| Formula | System | Theory | Remark | IR band intensity per simulation cell (sum over both field directions parallel to the surface) [km/mol] |
|---|---|---|---|---|
| hydroxylated (101) face of α-cristobalite SiO2 with 4.9 OH nm⁻² present as single silanols | band of the bend of CH bonded to two C and Hf (the 5th highest in wavenumber of 6 such; 2 modes per cell) at the reacting site before the step O-Hf(C5H5)(NMe2)(OH)* + H2O → O-Hf(C5H5)(OH)2* + HNMe2 (earlier: HfCp(NMe2)3 binds at O-H and loses NMe2 as HNMe2, then H2O replaces the grafted group's NMe2 with OH, releasing HNMe2), 1.6 nm² supercell | DFT (PBEsol) | not checked against measurements; rough, from few k-points | 1.7 |